Computed values

compound, symmetry, case, method, remark, result
non-crystalline In–Ga–Zn oxide with [In]:[Ga]:[Zn] = 10:1:1, -, "In atom (bonded to 6 O; 3.86 Å from the defect) at an O vacancy (charge +2; the missing O was bonded to 4 In; nearest metals In at 2.1 Å, In at 2.2 Å, In at 2.5 Å, In at 2.7 Å and In at 3.0 Å)", HSE06 on r2SCAN geometries, "such values missed their lab check, which had only other elements; a learned potential made the glass; includes a lasting rearrangement of the glass", quadrupole coupling C_Q of ¹¹⁵In -186 MHz
perovskite phase of PbZrO3, -, "fully optimized at 0 GPa, R3c space group", r2SCAN+rVV10, not checked against measurements, shortest pseudocubic lattice constant 4.152 Å; middle pseudocubic lattice constant 4.152 Å; longest pseudocubic lattice constant 4.153 Å; volume per formula unit 71.61 Å³; largest displacement from an ideal site 0.51 Å
carbon (C), Fd-3m, "vanadium substitutional, charge -1, spin 1, about Td symmetry, nucleus: C with 4 C at 1.49 to 1.56 Å, 2.57 Å from the atom with the most spin, mean of 12 alike", PBEsol on HSE06 geometries, -, isotropic ¹³C hyperfine coupling a 22.8 MHz; axial ¹³C hyperfine coupling b (A∥ = a + 2b) 1.29 MHz; net spin on the atom (in its Voronoi cell) 0.019 electrons
polar orthorhombic ZrO2 (space group Pca2_1) with 6.25% of the cations replaced by La and 6.25% by Nb, -, "(001)-oriented film at -2% epitaxial strain, biaxial, one Zr28La2Nb2O64 special quasirandom structure, uniform switching in which polar layers become spacers and vice versa", PBEsol, the same calculation in r2SCAN+rVV10 missed its lab check; real films switch at far lower fields, intrinsic coercive field from the path's steepest slope (forward) 7.1 MV/cm; intrinsic coercive field from the path's steepest slope (backward) 8.3 MV/cm
arsenic vacancy with an added fluorine atom near the interface of Al2O3 deposited on cation-terminated In0.5Ga0.5As(001), -, "7.9 Å beneath interface 1 in In0.5Ga0.5As, upper cation-terminated (001) In0.5Ga0.5As–Al2O3 interface", r2SCAN, one site in one model; shallow levels aren't counted, stable charge with the Fermi level at the VBM of In0.5Ga0.5As 2 e; stable charge with the Fermi level at the CBM of In0.5Ga0.5As 0.00 e
non-crystalline In–Ga–Zn oxide with [In]:[Ga]:[Zn] = 2:3:1, -, "Zn atom (neighbours O at 1.90, 1.92, 2.01 and 2.08 Å; nearest metal Ga at 3.01 Å; 2.35 Å from the defect) at an O vacancy (charge +2; the missing O was bonded to 2 In, 1 Ga and 1 Zn; nearest metals In at 2.3 Å, Zn at 2.3 Å, In at 2.9 Å, Ga at 2.9 Å and Ga at 3.4 Å)", r2SCAN, "not checked against measurements; a learned potential made the glass; without the cell's charged background, about 0.2 eV higher per unit of positive charge; with the core hole its sign may differ", initial-state Zn 1s binding-energy shift (relative to its element's mean in the defect-free film) 0.05 eV; initial-state Zn 1s binding-energy shift (relative to the same atom without the defect) 0.50 eV
"Pt(111), with a quarter layer of O in fcc hollows (2×2)", -, "Si atom (in C3H9Si; bonded to 3 C, and to O of the surface) of reacted SiMe3Cl (split into C3H9Si (on O) and Cl (on Pt)), coverage 0.94 per nm²", r2SCAN+rVV10, other products may be lower, shortest bond length Si-C 1.85 Å; longest bond length Si-C 1.86 Å; bond length Si-O (to the surface) 1.72 Å; height above the adsorbate-free surface's top heavy atom 1.9 Å
"monoclinic HfO2(001) after fluorination, with 7.6 F atoms/nm² in bridge sites", -, "Zr atom (bonded to 4 Cl, and to O and F of the surface) of intact adsorbed ZrCl4, 0.95 nm⁻² coverage", r2SCAN+rVV10, "one of several forms of this termination; the surface is metastable, as it has a lower form", shortest bond length Zr-Cl 2.32 Å; longest bond length Zr-Cl 2.53 Å; bond length Zr-O (to the surface) 2.08 Å; bond length Zr-F (to the surface) 2.51 Å; height above the adsorbate-free surface's top heavy atom 1.8 Å
α-cristobalite SiO2(101) with 4.9 single silanols per nm², -, "etch step (*CH2)Si(CH3)3 + H2O(g) → *CH3 + Si(CH3)3(OH)(g) (H2O breaking the last Si-C back bond), 1.63 nm² cell", r2SCAN+rVV10, -, zero-point correction to the activation barrier (from the adsorbed state) -0.05 eV; zero-point correction to the transition-state energy (relative to the separated reactants) 0.05 eV; zero-point correction to the adsorption energy before reaction 0.11 eV; zero-point correction to the reaction energy (from the separated reactants to the separated products) 0.04 eV
a-Ga-Zn-O (cation ratio Ga:Zn = 1:5), -, "O atom (bonded to 1 Ga and 2 Zn; 2.81 Å from the defect) at an O vacancy holding one H (charge +1; as H on metal; the missing O was bonded to 4 Zn; nearest metals Zn at 1.8 Å, Zn at 1.9 Å, Zn at 2.6 Å, Zn at 2.7 Å and Zn at 3.1 Å)", HSE06 on r2SCAN geometries, such values missed their lab check; a learned potential made the glass, quadrupole coupling C_Q of ¹⁷O 3.74 MHz
HfZrO4, Pc, "C on O's site next to Sc on Hf's site, polar orthorhombic phase, Hf and Zr in alternate (001) planes, charge 0, spin 1/2, on the O site with 2 Hf and 1 Zr at a mean 2.11 Å, about C1 symmetry, nucleus: C with 1 O at 1.39 Å, 1 Hf at 2.23 Å, 1 Sc at 2.26 Å and 2 Zr at 2.36 to 2.60 Å, part of the defect and with the most spin", HSE06, this charge is never the stable one, isotropic ¹³C hyperfine coupling a 39.1 MHz; axial ¹³C hyperfine coupling b (A∥ = a + 2b) 58.3 MHz; net spin on the atom (in its Voronoi cell) 0.602 electrons; net s spin on the atom (in its PAW sphere) 0.016 electrons; net p spin on the atom (in its PAW sphere) 0.314 electrons
amorphous In-Ga oxide (In:Ga = 2:1), -, "O atom (bonded to 3 In and 1 Ga; 3.84 Å from the defect) at an O vacancy holding two H (charge 0; as two H on metals; the missing O was bonded to 2 In and 2 Ga; nearest metals In at 1.9 Å, Ga at 2.1 Å, In at 2.1 Å, Ga at 2.9 Å and Ga at 3.4 Å)", HSE06 on r2SCAN geometries, such values missed their lab check; a learned potential made the glass; includes a lasting rearrangement of the glass, quadrupole coupling C_Q of ¹⁷O -2.65 MHz
C2H6 adsorbed on Al/Cu-terminated η2-CuAl(001) (axes b < c < a), -, -, rev-vdW-DF2, this method missed its lab check on binding energies, harmonic free energy of adsorption at 10 Pa (200 °C) 0.71 eV; harmonic free energy of adsorption at 10 Pa (300 °C) 0.89 eV; harmonic free energy of adsorption at 10 Pa (400 °C) 1.07 eV
cubic yttrium oxide, -, "complex formed by a Si-for-Y substitution and a Hf-for-Y substitution, charge 0, C1 symmetry, local vibrational mode: the 3rd highest of 3", HSE06 at r2SCAN's lattice, "its lab check passed, but had no case like this", harmonic wavenumber 710 cm-1
hexagonal La2O3, P-3m1, "C on O's site, charge 0, spin 1, on the O site with 6 La at a mean 2.73 Å, about C2h symmetry, nucleus: O with 4 La at 2.37 to 2.43 Å, 3.14 Å from the atom with the most spin, mean of 4 alike", r2SCAN on HSE06 geometries, in a test radical the isotropic part was over 25% off the all-electron value, isotropic ¹⁷O hyperfine coupling a -2.75 MHz; axial ¹⁷O hyperfine coupling b (A∥ = a + 2b) -1.66 MHz
gaseous Co(MeCp)(CO), -, name: carbonyl(methylcyclopentadienyl)cobalt, binary-encounter-Bethe (BEB) theory on G0W0 levels//ωB97X-D3(BJ), not checked against measurements, total electron-impact ionization cross section at 8 eV 0.0784 Å²; total electron-impact ionization cross section at 10 eV 0.769 Å²; total electron-impact ionization cross section at 12 eV 1.64 Å²; total electron-impact ionization cross section at 15 eV 3.50 Å²; total electron-impact ionization cross section at 20 eV 7.69 Å²; total electron-impact ionization cross section at 30 eV 14.2 Å²
zincite (zinc oxide), -, "complex formed by H at an interstitial site and an In-for-Zn substitution, total magnetization (μB): 1 for q = +1, 0 for q = 0, metastable minimum for q = +1", DD-r2SCAN, one charge is never the lowest (negative U); the pair isn't bound at some charges; such values missed their lab check, vertical emission energy if radiative (electron capture at charge +1) 0.46 eV; vertical photoionization energy (electron release from charge 0) 2.58 eV; vertical emission energy if radiative (hole capture at charge 0) 0.77 eV; vertical photoionization energy (hole release from charge +1) 2.89 eV
HCOOH* → HCO* + OH* on CH2CHCH2-precovered Ir(211) (1.8 CH2CHCH2/nm²), -, lateral cell area: 1.09 nm², harmonic transition-state theory on rev-vdW-DF2, this method missed its lab check on clean surfaces' barriers, "log10 of the forward rate constant in s⁻¹ (200 °C) 7.3; log10 of the forward rate constant in s⁻¹ (300 °C) 8.2; log10 of the forward rate constant in s⁻¹ (400 °C) 8.8; log10 of the backward rate constant in s⁻¹ (300 °C, per site at unit coverages) 1.3"
fivefold-coordinated site on ScF3(100), -, "reaction Sc(THF)* + THF(g) → Sc(THF)2* at a top Sc atom (originally bonded to 5 F), A = 1.62 nm² per surface cell", RPBE//r2SCAN+rVV10, not checked against measurements; a state may be metastable; includes a rearrangement of the surface, reaction energy of the ligand's uptake 1.68 eV
Si₂Ge≡Ge• centre near the SiO2/relaxed Si0.25Ge0.75(001) interface, -, "1.4 Å into the Si0.25Ge0.75 from interface 1, total charge 0, reaction: Ge-H → bare Ge + H in a nearby bond", r2SCAN + harmonic transition-state theory, "one path at one site in one model; more than one step, with one saddle converged; only H's modes are counted; no tunnelling; the same calculation in HSE06 missed its lab check", "kinetic isotope effect on the forward rate, hydrogen over deuterium (at 125 °C) 2.0; kinetic isotope effect on the forward rate, hydrogen over deuterium (at 400 °C) 1.7; kinetic isotope effect on the reverse rate, hydrogen over deuterium (at 125 °C) 1.7; kinetic isotope effect on the reverse rate, hydrogen over deuterium (at 400 °C) 1.5"
non-crystalline In–Ga–Zn oxide with [In]:[Ga]:[Zn] = 3:2:1, -, "O atom (bonded to 2 In and 2 Zn; 3.10 Å from the defect) at interstitial H (charge -1; as H on metal; nearest metals In at 1.8 Å, In at 1.9 Å, In at 2.7 Å, In at 3.0 Å and Zn at 3.2 Å)", HSE06 on r2SCAN geometries, such values missed their lab check; a learned potential made the glass; usually not the lowest form at this charge, quadrupole coupling C_Q of ¹⁷O 2.93 MHz
adsorbed Pd monomer at a type-B step (triangular microfacet) on Rh(111), -, -, PBEsol, the same calculation in r2SCAN+rVV10 missed its lab check on metal adatoms, "adsorption energy at the step's foot, from the free atom (negative if bound) -4.497 eV"
"two-layer SnSSe-on-GaSe stack in AbbA BcA order, S-Sn-Se from the bottom within SnSSe", -, "anion positions in capital letters, lowest plane first, strained to remove the lattice mismatch", rev-vdW-DF2, not checked against measurements, electrostatic potential step (vacuum above minus below) 136.7 mV; interlayer shear mode of rigid layers 16.4 cm-1; interlayer breathing mode of rigid layers 27.8 cm-1
"Hf(NEtMe)4 adsorbed on GaN(0001), with NH2 on three in four of the top Ga atoms and NH3 on the rest", -, "coverage 0.95 per nm², intact", r2SCAN+rVV10, the slab has an unscreened polarization field, shortest nonbonded distance from adsorbate H to surface H 2.15 Å; largest change in Hf-N bond length on adsorption 0.029 Å; largest change in C-C bond length on adsorption 0.010 Å